Calculated properties

crystal & case & method & remark & result \\
\hline
surface reaction MoO2Cl2_ads → MoOCl2_ads + O_ads on Mo(110) with 10.7 × 10¹⁴ cm⁻² of preadsorbed Si & 1.12 nm² cell & rev-vdW-DF2 & this method missed its lab check on clean surfaces' barriers; an adsorbed state may be short-lived; the barrier may be too high, as the path starts above the reactants' lowest state; the saddle has no imaginary mode on a rigid slab; the surface itself rearranges & activation barrier from the adsorbed reactant 0.72 eV \\
dissociation of adsorbed N2H4 into 2 adsorbed NH2 on Ru(0001) & - & optB88-vdW//rev-vdW-DF2 & the same calculation in rev-vdW-DF2 missed its lab check & activation barrier from the adsorbed reactant 0.26 eV; energy of the transition state relative to the gas-phase reactant -1.41 eV \\